Relaxed structures from a DFT study of O on C's site at the Si core of the Lomer edge dislocation in SiC (F-43m)

They can include metastable forms and reference structures, such as a clean host or a free molecule. Learned potentials proposed many of the starting structures, and made any amorphous part.

The defect in the dipole's cell (C279OSi280, charge +1, net moment 1 μB), relaxed in r2SCAN:
560
Lattice="15.3561 -15.482 -1.5404 15.3562 15.482 1.5401 0 0 12.3218" pbc="T T T"
Si 15.3 -13.824 0
C 13.909 -12.651 0
C 16.957 -12.726 -0.001
Si 15.744 -9.396 0.001
Si 18.823 -9.441 0.001
Si 12.735 -9.317 0.001
Si 9.728 -9.205 0
C 20.43 -8.35 0.001
C 14.275 -8.262 0.001
C 17.312 -8.304 0.001
C 8.188 -8.191 0.001
C 11.269 -8.204 0.001
Si 6.647 -5.159 0.001
Si 9.724 -5.16 0.001
Si 12.736 -5.073 0.001
Si 15.739 -4.995 0.002
Si 18.826 -4.951 0.001
Si 21.969 -4.878 0.001
Si 25.12 -4.875 0.002
C 8.187 -4.171 0
C 5.175 -4.058 0.001
C 11.197 -4.056 0.001
C 14.172 -3.913 0.003
C 17.222 -3.864 0.001
C 20.343 -3.792 0.001
C 26.744 -3.79 0.001
C 23.543 -3.692 0.001
Si 7.013 -1.036 -0.001
Si 9.332 -1.035 -0.006
Si 4.11 -0.722 0.019
Si 12.265 -0.726 0.015
Si 1.094 -0.594 0.001
Si 15.284 -0.598 0.004
Si 18.371 -0.52 0.001
Si 28.717 -0.518 0.001
Si 21.556 -0.364 0
Si 25.532 -0.363 0
C 5.781 0.307 0.036
C 15.059 -14.908 1.541
Si 14.069 -11.564 1.54
Si 17.117 -11.633 1.54
C 18.758 -10.562 1.539
C 15.662 -10.489 1.54
C 12.676 -10.372 1.54
Si 8.187 -7.181 1.541
Si 11.271 -7.185 1.541
Si 14.287 -7.196 1.541
Si 17.326 -7.194 1.542
Si 20.436 -7.203 1.542
Si 23.544 -7.202 1.542
C 6.641 -6.172 1.541
C 9.734 -6.171 1.541
C 12.777 -6.116 1.541
C 15.79 -6.084 1.542
C 18.869 -6.077 1.542
C 21.989 -6.035 1.541
Si 8.185 -3.17 1.54
Si 5.242 -3.021 1.542
Si 11.122 -3.017 1.541
Si 14.057 -2.835 1.546
Si 17.108 -2.765 1.542
Si 20.263 -2.667 1.541
Si 26.825 -2.665 1.541
Si 23.544 -2.535 1.541
C 6.765 -2.047 1.539
C 9.603 -2.037 1.534
C 15.476 -1.678 1.544
C 18.567 -1.614 1.541
C 28.518 -1.614 1.541
C 21.774 -1.48 1.541
C 25.311 -1.48 1.541
Si 6.186 1.419 1.522
Si 10.157 1.455 1.533
Si 3.023 1.587 1.538
Si 13.347 1.597 1.544
Si 16.43 1.66 1.541
Si 19.445 1.758 1.54
Si 27.642 1.758 1.54
Si 22.256 2.087 1.54
Si 24.832 2.087 1.54
C 8.213 2.427 1.452
C 4.763 2.655 1.535
C 11.611 2.661 1.536
C 14.772 2.758 1.539
C 17.821 2.831 1.54
C 20.703 3.05 1.54
C 26.384 3.051 1.54
C 23.543 3.324 1.54
Si 6.617 5.957 1.544
Si 12.912 6.051 1.545
Si 15.989 6.089 1.542
Si 18.997 6.166 1.541
Si 22.003 6.277 1.541
C 8.19 7.116 1.541
C 11.309 7.143 1.545
C 14.422 7.181 1.542
C 17.457 7.22 1.541
C 20.463 7.278 1.541
Si 18.992 10.409 1.541
Si 12.908 10.537 1.542
Si 15.992 10.489 1.542
C 14.509 11.62 1.542
C 17.556 11.567 1.543
C 3.9 -1.784 1.555
C 12.46 -1.774 1.552
Si 9.77 5.974 1.551
Si 15.307 -13.822 3.081
C 13.912 -12.652 3.081
C 16.964 -12.726 3.081
Si 15.745 -9.397 3.081
Si 18.827 -9.445 3.081
Si 12.736 -9.318 3.081
Si 9.728 -9.206 3.081
C 20.434 -8.357 3.081
C 14.276 -8.263 3.081
C 17.314 -8.307 3.081
C 8.188 -8.192 3.081
C 11.269 -8.204 3.081
Si 6.649 -5.158 3.081
Si 9.724 -5.159 3.081
Si 12.734 -5.071 3.081
Si 15.737 -4.993 3.082
Si 18.825 -4.95 3.081
Si 21.968 -4.878 3.081
Si 25.12 -4.876 3.081
C 8.188 -4.169 3.081
C 5.176 -4.059 3.082
C 11.195 -4.053 3.082
C 14.169 -3.91 3.084
C 17.219 -3.863 3.082
C 20.342 -3.791 3.081
C 26.745 -3.79 3.081
C 23.543 -3.692 3.081
Si 7.031 -1.037 3.078
Si 9.332 -1.03 3.078
Si 4.16 -0.687 3.081
Si 12.202 -0.675 3.082
Si 1.113 -0.589 3.08
Si 15.259 -0.586 3.082
Si 18.362 -0.517 3.081
Si 28.725 -0.517 3.08
Si 21.554 -0.364 3.081
Si 25.534 -0.363 3.08
C 5.889 0.378 3.078
C 10.474 0.388 3.073
C 2.789 0.51 3.08
C 13.581 0.515 3.08
C 16.669 0.575 3.081
C 19.764 0.673 3.081
C 27.321 0.673 3.081
C 22.726 1.07 3.08
C 24.361 1.07 3.08
Si 8.192 3.588 3.061
Si 4.902 3.76 3.079
Si 11.475 3.769 3.083
Si 14.614 3.853 3.082
Si 17.662 3.92 3.081
Si 20.611 4.102 3.081
Si 26.477 4.102 3.08
Si 23.544 4.289 3.08
C 6.597 4.78 3.074
C 9.785 4.789 3.076
C 12.976 4.924 3.08
C 16.07 4.994 3.08
C 19.056 5.11 3.081
C 22.014 5.272 3.08
C 25.073 5.272 3.08
Si 11.3 8.288 3.085
Si 14.406 8.292 3.083
Si 17.444 8.288 3.081
Si 20.46 8.298 3.081
C 9.743 9.449 3.082
C 12.864 9.41 3.083
C 15.941 9.398 3.082
C 18.953 9.365 3.081
Si 17.669 12.644 3.088
Si 14.624 12.72 3.082
C 16.251 13.804 3.083
C 15.059 -14.908 4.621
Si 14.069 -11.564 4.621
Si 17.117 -11.633 4.621
C 18.758 -10.562 4.622
C 15.662 -10.489 4.621
C 12.676 -10.372 4.621
Si 8.187 -7.181 4.621
Si 11.271 -7.185 4.621
Si 14.286 -7.196 4.62
Si 17.326 -7.195 4.62
Si 20.436 -7.203 4.619
Si 23.544 -7.202 4.619
C 6.642 -6.172 4.621
C 9.734 -6.172 4.621
C 12.776 -6.116 4.621
C 15.79 -6.085 4.62
C 18.869 -6.077 4.62
C 21.989 -6.035 4.62
Si 8.186 -3.167 4.621
Si 5.247 -3.017 4.621
Si 11.121 -3.011 4.621
Si 14.045 -2.823 4.621
Si 17.102 -2.761 4.621
Si 20.26 -2.667 4.621
Si 26.827 -2.665 4.62
Si 23.544 -2.535 4.62
C 6.766 -2.043 4.621
C 9.603 -2.037 4.621
C 3.922 -1.763 4.621
C 12.445 -1.755 4.621
C 15.468 -1.672 4.621
C 18.562 -1.612 4.621
C 28.523 -1.612 4.621
C 21.773 -1.48 4.621
C 25.313 -1.479 4.621
Si 6.223 1.433 4.621
Si 10.139 1.444 4.621
Si 3.039 1.594 4.621
Si 13.333 1.6 4.621
Si 16.423 1.662 4.621
Si 19.442 1.759 4.621
Si 27.645 1.759 4.621
Si 22.256 2.087 4.621
Si 24.832 2.087 4.621
C 8.194 2.411 4.621
C 4.775 2.655 4.621
C 11.598 2.658 4.621
C 14.766 2.758 4.621
C 17.818 2.831 4.621
C 20.702 3.05 4.621
C 26.385 3.05 4.621
C 23.543 3.324 4.621
Si 6.624 5.944 4.621
Si 9.755 5.951 4.621
Si 12.906 6.044 4.621
Si 15.986 6.087 4.621
Si 18.996 6.165 4.621
Si 22.003 6.277 4.621
C 8.188 7.11 4.621
C 11.301 7.131 4.621
C 14.418 7.178 4.621
C 17.456 7.218 4.621
C 20.462 7.277 4.621
Si 18.993 10.409 4.622
Si 12.909 10.537 4.621
Si 15.993 10.489 4.623
C 14.511 11.62 4.622
C 17.557 11.566 4.625
Si 15.3 -13.824 6.162
C 13.909 -12.652 6.161
C 16.957 -12.726 6.162
Si 15.743 -9.396 6.16
Si 18.823 -9.441 6.16
Si 12.735 -9.318 6.161
Si 9.728 -9.205 6.161
C 20.43 -8.351 6.16
C 14.274 -8.262 6.16
C 17.312 -8.305 6.16
C 8.188 -8.191 6.161
C 11.269 -8.204 6.161
Si 6.649 -5.159 6.16
Si 9.724 -5.159 6.16
Si 12.734 -5.071 6.16
Si 15.737 -4.993 6.159
Si 18.825 -4.95 6.159
Si 21.968 -4.877 6.16
Si 25.12 -4.875 6.159
C 8.188 -4.169 6.161
C 5.176 -4.059 6.159
C 11.195 -4.054 6.16
C 14.169 -3.911 6.157
C 17.219 -3.863 6.159
C 20.342 -3.792 6.16
C 26.745 -3.79 6.16
C 23.543 -3.692 6.16
Si 7.031 -1.038 6.163
Si 9.332 -1.03 6.164
Si 4.16 -0.687 6.16
Si 12.202 -0.675 6.159
Si 1.113 -0.589 6.161
Si 15.259 -0.586 6.16
Si 18.362 -0.517 6.161
Si 28.724 -0.517 6.161
Si 21.554 -0.364 6.161
Si 25.534 -0.363 6.161
C 5.889 0.378 6.164
C 10.474 0.388 6.169
C 2.789 0.51 6.161
C 13.581 0.515 6.161
C 16.669 0.575 6.161
C 19.764 0.673 6.161
C 27.321 0.673 6.161
C 22.726 1.07 6.161
C 24.361 1.07 6.161
Si 8.192 3.588 6.181
Si 4.902 3.76 6.162
Si 11.475 3.769 6.158
Si 14.614 3.853 6.16
Si 17.662 3.92 6.161
Si 20.611 4.102 6.161
Si 26.477 4.102 6.161
Si 23.544 4.289 6.161
C 6.597 4.78 6.167
C 9.785 4.789 6.165
C 12.976 4.924 6.161
C 16.07 4.994 6.161
C 19.056 5.11 6.161
C 22.014 5.272 6.161
C 25.073 5.272 6.161
Si 11.3 8.288 6.157
Si 14.406 8.291 6.16
Si 17.444 8.287 6.16
Si 20.46 8.298 6.161
C 9.743 9.449 6.16
C 12.864 9.41 6.159
C 15.94 9.396 6.16
C 18.953 9.363 6.161
Si 14.628 12.722 6.161
Si 17.681 12.654 6.161
C 16.26 13.808 6.161
C 15.044 -14.912 7.701
Si 14.064 -11.564 7.701
Si 17.107 -11.633 7.701
C 18.752 -10.557 7.702
C 15.656 -10.487 7.701
C 12.673 -10.371 7.701
Si 8.187 -7.181 7.701
Si 11.271 -7.185 7.701
Si 14.286 -7.195 7.7
Si 17.325 -7.194 7.7
Si 20.434 -7.198 7.699
Si 23.545 -7.197 7.699
C 6.641 -6.172 7.701
C 9.734 -6.171 7.701
C 12.777 -6.115 7.7
C 15.789 -6.084 7.7
C 18.868 -6.075 7.7
C 21.989 -6.033 7.7
Si 8.184 -3.17 7.702
Si 5.242 -3.021 7.699
Si 11.122 -3.017 7.7
Si 14.057 -2.835 7.695
Si 17.108 -2.765 7.699
Si 20.263 -2.668 7.7
Si 26.826 -2.666 7.7
Si 23.544 -2.535 7.701
C 6.765 -2.047 7.703
C 9.603 -2.037 7.707
C 3.9 -1.785 7.687
C 12.46 -1.774 7.689
C 15.476 -1.678 7.698
C 18.567 -1.614 7.7
C 28.518 -1.614 7.7
C 21.775 -1.48 7.701
C 25.311 -1.48 7.701
Si 6.186 1.419 7.719
Si 10.157 1.455 7.708
Si 3.023 1.587 7.704
Si 13.347 1.596 7.698
Si 16.43 1.66 7.7
Si 19.445 1.758 7.701
Si 27.642 1.758 7.701
Si 22.256 2.087 7.701
Si 24.832 2.087 7.701
C 4.763 2.655 7.707
C 11.611 2.661 7.705
C 14.772 2.758 7.702
C 17.821 2.831 7.701
C 20.703 3.05 7.701
C 26.384 3.051 7.701
C 23.543 3.324 7.701
Si 6.617 5.957 7.698
Si 9.77 5.974 7.691
Si 12.911 6.05 7.697
Si 15.989 6.089 7.7
Si 18.997 6.165 7.701
Si 22.004 6.277 7.701
C 8.19 7.116 7.7
C 11.309 7.143 7.696
C 14.422 7.18 7.7
C 17.458 7.22 7.701
C 20.463 7.278 7.701
Si 18.993 10.409 7.7
Si 12.908 10.537 7.699
Si 15.993 10.489 7.698
C 14.511 11.62 7.7
C 17.557 11.566 7.696
C 8.213 2.427 7.79
Si 15.281 -13.826 9.241
C 13.897 -12.651 9.241
C 16.921 -12.726 9.241
Si 15.742 -9.395 9.241
Si 18.822 -9.439 9.241
Si 12.734 -9.317 9.241
Si 9.728 -9.205 9.241
C 14.274 -8.262 9.241
C 17.311 -8.303 9.241
C 20.428 -8.346 9.241
C 8.188 -8.191 9.241
C 11.269 -8.203 9.241
Si 6.647 -5.159 9.241
Si 9.724 -5.16 9.241
Si 12.736 -5.073 9.241
Si 15.739 -4.995 9.24
Si 18.826 -4.95 9.241
Si 21.969 -4.877 9.241
Si 25.121 -4.875 9.241
C 8.187 -4.171 9.242
C 5.175 -4.058 9.241
C 11.197 -4.056 9.241
C 14.172 -3.913 9.239
C 17.221 -3.864 9.24
C 20.343 -3.792 9.241
C 26.744 -3.79 9.241
C 23.544 -3.692 9.241
Si 7.013 -1.037 9.242
Si 9.332 -1.035 9.248
Si 4.11 -0.722 9.222
Si 12.265 -0.726 9.227
Si 1.094 -0.594 9.24
Si 15.284 -0.598 9.238
Si 18.371 -0.52 9.241
Si 28.717 -0.518 9.241
Si 21.556 -0.364 9.241
Si 25.532 -0.363 9.241
C 5.781 0.306 9.206
C 10.542 0.343 9.221
C 2.756 0.498 9.24
C 13.611 0.5 9.237
C 16.683 0.572 9.241
C 19.77 0.672 9.241
C 27.315 0.672 9.241
C 22.727 1.07 9.241
C 24.36 1.071 9.241
Si 8.215 3.71 9.25
Si 4.884 3.758 9.243
Si 11.491 3.786 9.223
Si 14.625 3.857 9.237
Si 17.667 3.92 9.241
Si 20.613 4.102 9.241
Si 26.475 4.102 9.241
Si 23.544 4.289 9.241
C 6.592 4.799 9.246
C 9.809 4.829 9.234
C 12.985 4.932 9.241
C 16.076 4.997 9.241
C 19.059 5.111 9.241
C 22.015 5.273 9.241
C 25.073 5.273 9.241
Si 11.302 8.293 9.238
Si 14.408 8.293 9.24
Si 17.445 8.288 9.241
Si 20.46 8.298 9.241
C 12.866 9.412 9.24
C 15.942 9.398 9.24
C 18.953 9.365 9.241
C 9.744 9.451 9.24
Si 17.669 12.643 9.234
Si 14.624 12.72 9.24
C 16.251 13.803 9.239
C 15.044 -14.912 10.782
Si 14.064 -11.564 10.781
Si 17.107 -11.633 10.781
C 18.752 -10.557 10.781
C 15.656 -10.487 10.782
C 12.673 -10.37 10.782
Si 8.187 -7.18 10.782
Si 11.271 -7.185 10.782
Si 14.287 -7.196 10.782
Si 17.326 -7.194 10.782
Si 20.435 -7.198 10.783
Si 23.546 -7.197 10.784
C 6.641 -6.172 10.782
C 9.734 -6.172 10.782
C 12.777 -6.115 10.782
C 15.79 -6.084 10.782
C 18.868 -6.075 10.782
C 21.989 -6.033 10.782
Si 8.183 -3.173 10.782
Si 5.239 -3.02 10.782
Si 11.125 -3.021 10.782
Si 14.063 -2.84 10.782
Si 17.112 -2.767 10.782
Si 20.264 -2.668 10.782
Si 26.825 -2.666 10.782
Si 23.544 -2.536 10.782
C 6.765 -2.046 10.782
C 9.604 -2.042 10.782
C 3.9 -1.779 10.782
C 12.466 -1.777 10.782
C 15.48 -1.68 10.782
C 18.569 -1.615 10.782
C 28.516 -1.615 10.782
C 21.776 -1.481 10.782
C 25.31 -1.48 10.782
Si 5.872 1.271 10.782
Si 10.613 1.257 10.782
Si 2.966 1.58 10.782
Si 13.438 1.567 10.782
Si 16.453 1.656 10.782
Si 19.452 1.757 10.782
Si 27.636 1.758 10.782
Si 22.257 2.087 10.782
Si 24.83 2.088 10.782
C 4.658 2.654 10.782
C 11.682 2.69 10.782
C 14.805 2.765 10.782
C 17.832 2.833 10.782
O 8.32 2.962 10.782
C 20.706 3.051 10.782
C 26.38 3.052 10.782
C 23.543 3.325 10.782
Si 6.615 5.971 10.782
Si 9.775 5.987 10.782
Si 12.913 6.053 10.782
Si 15.99 6.09 10.782
Si 18.998 6.166 10.782
Si 22.004 6.277 10.782
C 8.191 7.122 10.782
C 11.313 7.148 10.782
C 14.423 7.182 10.782
C 17.458 7.221 10.782
C 20.463 7.279 10.782
Si 18.992 10.409 10.781
Si 12.908 10.537 10.781
Si 15.992 10.489 10.781
C 14.509 11.619 10.781
C 17.556 11.567 10.78
C 10.542 0.343 12.342
C 2.756 0.498 12.324
C 13.611 0.5 12.327
C 16.683 0.572 12.323
C 19.77 0.672 12.322
C 27.315 0.672 12.322
C 22.727 1.07 12.322
C 24.36 1.071 12.322
Si 8.215 3.71 12.314
Si 4.884 3.759 12.321
Si 11.491 3.786 12.341
Si 14.625 3.857 12.327
Si 17.667 3.92 12.323
Si 20.613 4.102 12.322
Si 26.475 4.102 12.322
Si 23.544 4.289 12.322
C 6.592 4.799 12.317
C 9.809 4.829 12.329
C 12.985 4.932 12.323
C 16.076 4.997 12.322
C 19.059 5.112 12.322
C 22.015 5.273 12.322
C 25.073 5.273 12.322
Si 11.302 8.293 12.325
Si 14.408 8.293 12.323
Si 17.444 8.288 12.322
Si 20.459 8.298 12.322
C 12.866 9.412 12.323
C 15.941 9.399 12.322
C 18.953 9.365 12.322
C 9.744 9.451 12.323
Si 17.668 12.645 12.322
Si 14.621 12.719 12.322
C 16.247 13.802 12.322
